Computed values

Task: estimate the r2SCAN+rVV10 shifted to the HSE06 gap result for Li₂AgScBr₆ (lithium silver scandium bromide) (#146).
Answer: onset of direct absorption at 1 per μm 3.98 eV, calculated onset above band gap 0.14 eV, onset of direct absorption at 10 per μm 4.05 eV, direct absorption at 589 nm 0.00 per μm and efficiency of an ideal solar cell 0.5 μm thick by direct absorption 0.0 %

Task: estimate the DFT-r2SCAN result for Ho₅Co₄Si₁₄ (holmium cobalt silicide) (#14).
Answer: electrons per atom (filled shells, Ho 5d) 2.4, band centre from the Fermi level (filled shells, Ho 5d) -3.08 eV, electrons per atom (filled shells, Co 3d) 8.0, band centre from the Fermi level (filled shells, Co 3d) -2.19 eV, electrons per atom (filled shells, Si 3p) 2.8 and band centre from the Fermi level (filled shells, Si 3p) -3.78 eV

Task: estimate the DFT-r2SCAN result for Zr₃CoNiIrAl₃ (#174).
Answer: magnetic moment 0.1 μB per atom

Q: What does DFT-r2SCAN give for Cu₃NiS₄ (copper nickel sulfide) (#121)?
A: The interband ε2 (0.5 eV) is 51, the interband ε2 (0.75 eV) is 48, the interband ε2 (1 eV) is 27, the interband ε2 (1.25 eV) is 12, the interband ε2 (1.5 eV) is 5.8 and the interband ε2 (2 eV) is 2.3.

Task: estimate the DFT-r2SCAN result for Au5Zn5Ga2 (P-1).
Answer: resistivity times mean free path along worst axis 17.3 ×10⁻¹⁶ Ω m²

Q: What does r2SCAN+rVV10 shifted to the HSE06 gap give for Bi₂GeTe₄ (#166)?
A: The calculated onset above band gap is 0.08 eV, the onset of direct absorption at 10 per μm is 1.37 eV, the direct absorption at 589 nm is 130 per μm and the efficiency of an ideal solar cell 0.5 μm thick by direct absorption is 29.4 %.

Q: What does DFT-r2SCAN give for K₃ReO₂(CN)₄ (#2)?
A: The nearest neighbours (C–N) is 1.16 Å, the nearest neighbours (Re–O) is 1.79 Å and the nearest neighbours (K–O) is 2.79 Å.

Q: What does r2SCAN+U give for LaInMo₂O₈ (lanthanum indium molybdenum oxide) (#164)?
A: The gap slope with pressure is -306 meV/GPa, the calculated gap slope with log volume is 8.90 eV, the calculated least direct gap slope with log volume is 8.90 eV and the hydrostatic bulk modulus is 29.1 GPa.

Q: What does r2SCAN+U shifted to the HSE06 gap give for CsNaWF₆ (cesium sodium tungsten fluoride) (#163)?
A: The refractive index at long wavelengths is 1.45, the electronic permittivity is 2.11, the refractive index at 589 nm is 1.47, the birefringence at long wavelengths is 0.007, the birefringence at 589 nm is 0.005 and the onset of direct absorption at 1 per μm is 6.09 eV.

Q: What does DFT-r2SCAN give for Mg14ZrCu (Amm2)?
A: The unscreened plasma energy of free electrons is 3.67 eV, the least unscreened plasma energy over polarisations is 2.85 eV, the lowest plasmon is 11.46 eV, the plasmonic quality −ε1/ε2 at 633 nm is 1.3, the sunlight absorbed by an opaque piece is 21 % and the daylight through a 10 nm film is 20 %.

Q: What does r2SCAN+rVV10 give for C₁₄H₉ClN₄O₂ (#4)?
A: The nearest neighbours (C–H) is 1.08 Å, the nearest neighbours (O–N) is 1.22 Å, the nearest neighbours (N–N) is 1.30 Å, the nearest neighbours (C–N) is 1.35 Å, the nearest neighbours (C–C) is 1.38 Å and the nearest neighbours (C–Cl) is 1.73 Å.

Q: What does DFT-r2SCAN give for RhIr₂Al₈ intermetallic (#71)?
A: The states at the Fermi level per eV per atom of its element (Rh 4d) is 0.23, the states at the Fermi level per eV per atom of its element (Ir 5d) is 0.21 and the states at the Fermi level per eV per atom of its element (Al 3p) is 0.16.

Q: What does DFT-r2SCAN give for YCuPH (#129)?
A: The electrons per atom (filled shells, H 1s) is 1.2 and the band centre from the Fermi level (filled shells, H 1s) is -5.17 eV.

Q: What does DFT-HSE06 give for Cs2NaGdSb2 (Ibam)?
A: The calculated band gap is 1.7 eV.

Q: What does r2SCAN+rVV10 shifted to the HSE06 gap give for Ba₃PbBr₄F₄ (#99)?
A: The refractive index at 589 nm (across c) is 1.93 and the refractive index at 589 nm (along c) is 1.90.

Q: What does DFT-r2SCAN give for ReCoB (rhenium cobalt boride) (#62)?
A: The unscreened plasma energy of free electrons is 2.98 eV, the least unscreened plasma energy over polarisations is 2.19 eV, the plasmonic quality −ε1/ε2 at 633 nm is 0.08, the sunlight absorbed by an opaque piece is 38 %, the daylight through a 10 nm film is 14 % and the width of hyperbolic range is 0.00 eV.